GaAlPSb (space group R3m), under -2.25% of biaxial strain in the (0001) plane (on the ordered crystal's own axes) by PBEsol => DOS within ~0.4 eV of E_F 0.071 states/eV per atom
(0001) 4H-Ge surface, H-passivated thin film, t = 6.7 Å by PBE => slab thickness between the outermost non-H nuclei 4.046 Å, minimum interatomic distance excluding H atoms 2.474 Å